[r²SCAN] melt-quenched amorphous InGaZnO₄ (quench rate 270 K/ps), Ga atom (bonded to 4 O; to 5 O without the defect; 2.96 Å from the defect) at an O vacancy with one H 3.6 Å away (charge -1; as H on metal; the missing O was bonded to 2 In and 1 Ga; the metals nearest to the vacant site are Zn at 1.5 Å, In at 1.9 Å, Zn at 2.1 Å, Zn at 2.6 Å and Ga at 3.0 Å) (remark: such values missed their lab check; a learned potential made the glass; metals trap two of the electrons, and in HSE06 such forms are almost never as stable as charge +1; includes a lasting rearrangement of the glass): quadrupole coupling C_Q of ⁷¹Ga = 13.9 MHz, field-gradient asymmetry η = 0.83
[r²SCAN] amorphous indium-gallium oxide (1:5 In:Ga), Ga atom (bonded to 5 O at 1.88 to 1.95 Å), melt-quench model no. 8, without defects (remark: such values missed their lab check; a learned potential made the glass): quadrupole coupling C_Q of ⁷¹Ga = 18.2 MHz, field-gradient asymmetry η = 0.13
[r²SCAN] amorphous In-Ga oxide (In:Ga = 1:1), Ga atom (bonded to 5 O at 1.94 to 2.03 Å), defect-free, quenched sample 8 (remark: such values missed their lab check; a learned potential made the glass): quadrupole coupling C_Q of ⁷¹Ga = 20.3 MHz, field-gradient asymmetry η = 0.18
[LAK on r²SCAN geometries] amorphous indium-gallium oxide (2:1 In:Ga), Ga atom (bonded to 4 O; 3.91 Å from the defect) at interstitial H (charge -1; as H on metal; nearest metals In at 1.8 Å, In at 2.0 Å, In at 2.1 Å, Ga at 3.2 Å and In at 3.5 Å) (remark: such values missed their lab check; a learned potential made the glass; usually not the lowest form at this charge): quadrupole coupling C_Q of ⁷¹Ga = 24.2 MHz
[HSE06 on r²SCAN geometries] amorphous gallium-zinc oxide (2:1 Ga:Zn), Ga atom (bonded to 5 O; 2.83 Å from the defect) at interstitial H (charge +1; as a hydroxyl; nearest metals Zn at 2.4 Å, Ga at 2.5 Å, Ga at 2.8 Å, Ga at 2.8 Å and Ga at 2.9 Å) (remark: such values missed their lab check; a learned potential made the glass; includes a lasting rearrangement of the glass; the sign means little, as η is near 1): quadrupole coupling C_Q of ⁷¹Ga = 16.9 MHz
[HSE06 on r²SCAN geometries] amorphous 2:1:2 indium-gallium-zinc oxide, Ga atom (bonded to 4 O; 2.49 Å from the defect) at interstitial H (charge +1; as a hydroxyl; nearest metals Ga at 2.5 Å, Ga at 2.5 Å, Zn at 2.6 Å, In at 2.7 Å and In at 2.7 Å) (remark: such values missed their lab check; a learned potential made the glass; includes a lasting rearrangement of the glass; the sign means little, as η is near 1): quadrupole coupling C_Q of ⁷¹Ga = 10.3 MHz
[HSE06 on r²SCAN geometries] amorphous 1:4:1 indium-gallium-zinc oxide, Ga atom (bonded to 4 O; 3.74 Å from the defect) at an O vacancy (charge +2; the missing O was bonded to 3 Ga; nearest metals Ga at 1.6 Å, Ga at 2.3 Å, Ga at 3.0 Å, Ga at 3.2 Å and Ga at 3.3 Å) (remark: such values missed their lab check; a learned potential made the glass; includes a lasting rearrangement of the glass): quadrupole coupling C_Q of ⁷¹Ga = 21.2 MHz
[HSE06 on r²SCAN geometries] amorphous indium-gallium oxide (1:2 In:Ga), Ga atom (bonded to 4 O at 1.79 to 1.91 Å), melt-quench model no. 3, without defects (remark: such values missed their lab check; a learned potential made the glass): quadrupole coupling C_Q of ⁷¹Ga = -18.9 MHz
[r²SCAN] Ga₂O₃ (amorphous), Ga atom (bonded to 5 O; 3.34 Å from the defect) at interstitial H (charge +1; as a hydroxyl; nearest metals Ga at 2.3 Å, Ga at 2.4 Å, Ga at 2.7 Å, Ga at 2.7 Å and Ga at 3.0 Å) (remark: such values missed their lab check; a learned potential made the glass): quadrupole coupling C_Q of ⁷¹Ga = -6.1 MHz, field-gradient asymmetry η = 0.40
[LAK on r²SCAN geometries] amorphous 2:1:3 indium-gallium-zinc oxide, Ga atom (bonded to 4 O; 3.48 Å from the defect) at interstitial H (charge -1; as H on metal; nearest metals Zn at 1.7 Å, Zn at 1.8 Å, Zn at 1.9 Å, Ga at 3.5 Å and In at 3.5 Å) (remark: such values missed their lab check; a learned potential made the glass; usually not the lowest form at this charge; includes a lasting rearrangement of the glass): quadrupole coupling C_Q of ⁷¹Ga = 15.5 MHz
[r²SCAN] amorphous In-Ga-Zn oxide (In:Ga:Zn = 1:2:1), Ga atom (bonded to 5 O at 1.84 to 1.94 Å), defect-free, quenched sample 6 (remark: such values missed their lab check; a learned potential made the glass): quadrupole coupling C_Q of ⁷¹Ga = 8.0 MHz, field-gradient asymmetry η = 0.65
[r²SCAN] amorphous gallium-zinc oxide (5:1 Ga:Zn), Ga atom (bonded to 4 O; 3.28 Å from the defect) at an O vacancy (charge +2; the missing O was bonded to 2 Ga and 1 Zn; nearest metals Ga at 2.1 Å, Ga at 2.5 Å, Zn at 2.6 Å, Ga at 2.9 Å and Ga at 3.3 Å) (remark: such values missed their lab check; a learned potential made the glass; includes a lasting rearrangement of the glass): quadrupole coupling C_Q of ⁷¹Ga = 18.1 MHz, field-gradient asymmetry η = 0.27
[LAK on r²SCAN geometries] amorphous 2:3:1 indium-gallium-zinc oxide, Ga atom (bonded to 4 O; 3.69 Å from the defect) at an O vacancy holding one H (charge -1; as H on metal; the missing O was bonded to 1 In, 2 Ga and 1 Zn; nearest metals Zn at 1.6 Å, Ga at 2.0 Å, Ga at 2.1 Å, In at 2.5 Å and Ga at 2.9 Å) (remark: such values missed their lab check; a learned potential made the glass; it may ionize in a larger cell; metals trap two of the electrons, and in HSE06 such forms are almost never as stable as charge +1): quadrupole coupling C_Q of ⁷¹Ga = -17.2 MHz
[r²SCAN] amorphous In-Ga-Zn oxide (In:Ga:Zn = 5:1:3), Ga atom (bonded to 4 O; 2.71 Å from the defect) at interstitial H (charge -1; as a hydroxyl; nearest metals In at 2.5 Å, In at 2.6 Å, In at 2.6 Å, Ga at 2.7 Å and Zn at 3.0 Å) (remark: such values missed their lab check; a learned potential made the glass; it may ionize in a larger cell; metals trap two of the electrons, and in HSE06 such forms are almost never as stable as charge +1): quadrupole coupling C_Q of ⁷¹Ga = 12.1 MHz, field-gradient asymmetry η = 0.73
[HSE06 on r²SCAN geometries] amorphous Ga-Zn oxide (Ga:Zn = 1:1), Ga atom (bonded to 4 O at 1.82 to 1.88 Å) (the higher in coupling of 2 such), defect-free, quenched sample 7 (remark: such values missed their lab check; a learned potential made the glass): quadrupole coupling C_Q of ⁷¹Ga = 25.1 MHz
[HSE06 on r²SCAN geometries] amorphous 4:2:3 indium-gallium-zinc oxide, Ga atom (bonded to 4 O; 3.20 Å from the defect) at an O vacancy holding one H (charge -1; as H on metal; the missing O was bonded to 2 In and 1 Ga; nearest metals In at 1.8 Å, In at 1.8 Å, Ga at 2.1 Å, In at 3.1 Å and Ga at 3.2 Å) (remark: such values missed their lab check; a learned potential made the glass; it may ionize in a larger cell; metals trap two of the electrons, and in HSE06 such forms are almost never as stable as charge +1): quadrupole coupling C_Q of ⁷¹Ga = 16.7 MHz